DFT results

Crystal; Symmetry; Case; Method; Ionisation energy [eV]
BeCdSi2As4(110) surface; I-4, No. 82; As termination above BeSi, from the bulk band edges; hybrid DFT (HSE06); 5.59
Cu2ZnSiTe2Se2; C2; (001) surface, ending in half a plane of Zn over Te, from the bulk band edges; hybrid DFT (HSE06); 5.40
Nb2PS10(001) surface; P21212, No. 18; S termination above 2 S, from the bulk band edges; r2SCAN+rVV10; 5.38
MgMo2O5; Cmcm; (100) surface, ending in MgMo2O5 over MgMo2O5, from the bulk band edges; r2SCAN+U; 4.69
barium calcium copper fluoride BaCaCuF6; Imma, No. 74; (010)-oriented surface, half a plane of F termination above BaCaF2, from the bulk band edges; DFT (r2SCAN); 6.19
barium lutetium oxide Ba3Lu2O6; I4/mmm, No. 139; (103)-oriented surface, Ba termination above 2 O, from the bulk band edges; DFT (r2SCAN); 3.19
ordered ZnGeAs0.5P1.5(001) surface; C2, No. 5; half a plane of As termination above Zn, from the bulk band edges; DFT (r2SCAN); 4.79
CaGeO3 wollastonite(001) surface; P-1, No. 2; O termination above Ca and GeO, from the bulk band edges; hybrid DFT (HSE06); 7.38
lanthanum bismuth oxide La3Bi5O12; I-43m, No. 217; (100)-oriented surface, half a plane of La2Bi4 termination above Bi, from the bulk band edges; DFT (r2SCAN); 4.83
double perovskite LiLa2ReO6(001) surface; -; 2 O termination above LiRe, from the bulk band edges; DFT (r2SCAN); 5.35
In3(PO4)2(110) surface; I-43d, No. 220; half a plane of O termination above O (out of PO3), half a plane of In2P2O4, PO2 (out of PO3), half a plane of O and In4O2, from the bulk band edges; hybrid DFT (HSE06); 8.09
GeVO4(310) surface; I41md, No. 109; 2 O termination above GeV, from the bulk band edges; r2SCAN+U; 7.12
SbS2(31-1) surface; C2/m, No. 12; S termination above Sb, from the bulk band edges; hybrid DFT (HSE06); 5.55
orthorhombic YFeO3(121) surface; -; O termination above 2 O, O and O, from the bulk band edges; r2SCAN+U; 6.50
Zr2Ru3Sb2; R3m; (01-12) surface, ending in Ru over 2 Zr, from the bulk band edges; hybrid DFT (HSE06); 3.66
calcium vanadium nitride Ca3VN3; Cmcm, No. 63; (010)-oriented surface, 3 Ca termination above 3 N, from the bulk band edges; DFT (r2SCAN); 2.33